First-principles data

According to r²SCAN ΔSCF, an O atom (neighbours Zn at 1.92 Å (which has 4 O), Zn at 2.03 Å (4 O), In at 2.17 Å (6 O), In at 2.23 Å (6 O); 2.58 Å from the defect) at an O vacancy holding one H (charge +1; as H on metal; the missing O was bonded to 1 Ga and 2 Zn; nearest metals Ga at 1.7 Å, Zn at 2.2 Å, Zn at 2.3 Å, Ga at 3.2 Å and Ga at 3.4 Å) in amorphous InGaZnO4 (a-InGaZnO4) (remark: not checked against measurements; a learned potential made the glass; without the cell's charged background, about 0.2 eV higher per unit of positive charge) has a ΔE_B(O 1s) with respect to the pristine-film O average of -0.07 eV.
According to r²SCAN ΔSCF on r²SCAN+rVV10 geometries, an O atom (in C6H20HfN3O3Zr; bonded to H and Zr; accepting an H bond from O) of the adsorbed product of the step Zr-O-H* + Hf(NMe2)4 → Zr-O-Hf(NMe2)3* + HNMe2 (earlier: ZrCl4 binds at O-H and loses Cl as HCl, then H2O replaces the grafted group's Cl with OH, releasing HCl (three times)) on OH-terminated α-cristobalite SiO2(101) bearing 4.9 single Si–OH groups per square nanometer (adsorbed at a surface density of 0.61 × 10¹⁴ per cm²) (remark: not checked against measurements; the product may have lower forms) has an O 1s core-level shift with respect to O bound to 2 H atoms in gaseous H2O of -2.10 eV, an initial-state contribution to the O 1s core-level shift relative to O bonded to 2 H in gas-phase H2O of 0.59 eV and a final-state contribution to the O 1s core-level shift relative to O bonded to 2 H in gas-phase H2O of -2.69 eV.
According to r²SCAN ΔSCF, an O atom (of a hydroxyl; neighbours Ga at 1.87 Å (which has 4 O), Ga at 1.89 Å (4 O); H at 0.975 Å; 0.98 Å from the defect) at an O vacancy holding two H (charge +2; as one H on metal and a hydroxyl; the missing O was bonded to 3 Ga; nearest metals Ga at 1.8 Å, Ga at 1.9 Å, Ga at 2.4 Å, Ga at 3.1 Å and Ga at 3.5 Å) in amorphous Ga2O3 (remark: a learned potential made the glass; without the cell's charged background, about 0.2 eV higher per unit of positive charge) has a ΔE_B(O 1s) with respect to the pristine-film O average of 1.09 eV.